First-principles data

## pristine InP(110) after adsorption of 2.0 HBr/nm², 1.47 nm² cell
r2SCAN+rVV10 results
remark: from a provisional projection
initial-state average ICOHP of the back bonds to In left unbroken, for surface P that gains 1 added H neighbors: -4.80 eV
mean ICOHP per intact P–In back bond in the modified surface, surface P carrying 1 added H: -4.36 eV

## initially clean bixbyite In$_{2}$O$_{3}$(111) after adsorption of 6.8 HF/nm², 1.78 nm² cell
r2SCAN+rVV10 results
remark: a rebuilt layer, which a real surface needn't reach; from a provisional projection
bond-averaged ICOHP before surface treatment for the retained back bonds to indium of a raised surface oxygen atom binding 2 added H: -4.11 eV
average ICOHP of the intact O–In back bonds after modification for a lifted surface O atom bonded to 2 added H: -3.02 eV